Computed values

| formula | space group | system | functional | result | observed |
|---|---|---|---|---|---|
| wurtzite magnesium telluride | - | +1.5% biaxial strain in the (0001) plane, other dimensions held | rSCAN | computed smallest direct gap 2.911 eV | unstrained MgTe (β, wurtzite, P63mc): band gap = 3.49 eV (direct) |
| F₆LiRb₂Sc | No. 225 | - | GW (G0W0 from HSE06) | computed smallest direct gap 11.86 eV | - |
| AsMg₂SbSr | No. 156 | on the lattice of CaMg2AsSb | r2SCANh | computed smallest direct gap 2.168 eV | - |
| ordered In₀.₄Al₀.₆N | No. 166 | +1% uniaxial strain along [11-20] | HSE06 | computed smallest direct gap 3.591 eV | - |
| barium oxide (BaO) | No. 176 | - | r2SCAN | computed smallest direct gap 1.762 eV | BaO (NaCl type, Fm-3m): smallest direct gap = 3.98 eV (single crystal, 2 K, direct gap at X point) |
| ordered GeS₀.₅Se₀.₂₅Te₀.₂₅ | No. 8 | at 2 GPa | B3LYP | computed smallest direct gap 0.848 eV | - |
| ordered chalcopyrite zinc tin phosphide | - | +2% biaxial strain in the (001) plane, other dimensions held | B3LYP | computed smallest direct gap 1.712 eV | unstrained ZnSnP2 (chalcopyrite, I-42d): band gap = 1.66 eV (at Γ) |
| BaO₃Pb₂ | No. 71 | - | PBEsol | computed smallest direct gap 0.927 eV | - |
| AlAs₂B | No. 115 | -0.5% biaxial strain in the (001) plane | RS-DDH | computed smallest direct gap 1.278 eV | - |
| CaPtSe6 | P-1 | on the lattice of BaPtSe6 | PBEsol+SOC | computed smallest direct gap 0.723 eV | - |
| CdCu₂S₂Se₂Sn | No. 5 | +0.75% biaxial strain in the (001) plane | M06-2X | computed smallest direct gap 3.650 eV | - |
| AgNaS | No. 194 | - | r2SCAN0 | computed smallest direct gap 1.930 eV | - |
| Al₂As₃In₅P₄ | No. 160 | +2.4% biaxial strain in the (0001) plane, other dimensions held | r2SCAN | computed smallest direct gap 0.769 eV | - |
| La2SnSe4 | C2/m | on the lattice of Y2SnSe4 | r2SCAN | computed smallest direct gap 1.442 eV | - |
| B4P2AsSb | R3m | - | PBEsol | computed smallest direct gap 1.760 eV | - |
| InS₃Sc | No. 11 | -0.75% uniaxial strain along [010] | rVV10 | computed smallest direct gap 1.548 eV | - |
| N₃WY | No. 6 | - | DD-PBE0 | computed smallest direct gap 1.462 eV | - |
| calcium pyroarsenate (Ca₂As₂O₇) | No. 2 | - | HSE06 | computed smallest direct gap 5.648 eV | - |
| LaNaOS | P4/nmm | - | HSE06 | computed smallest direct gap 4.245 eV | - |
| Y7InO12 | Pm | - | r2SCAN0 | computed smallest direct gap 5.068 eV | - |
| chalcopyrite cadmium silicon phosphide | - | +1% biaxial strain in the (100) plane | r2SCAN0 | computed smallest direct gap 2.871 eV | unstrained CdSiP2 (chalcopyrite, I-42d): smallest direct gap = 2.65 eV (293 K, thermoreflectance) |
| Pb3CaTe4 | Cmmm | - | GW (G0W0 from r2SCAN) | computed smallest direct gap 1.359 eV | - |
| Ag₂GeTe₄Zn | No. 82 | - | HSE06 | computed smallest direct gap 0.872 eV; hole mass (harmonic mean over directions) 0.179 m_e | - |
| ordered Mg₀.₄Cd₀.₂Zn₀.₄Se | No. 160 | on the lattice of Mg2CdZn2S5 | HSE06 | computed smallest direct gap 2.724 eV | - |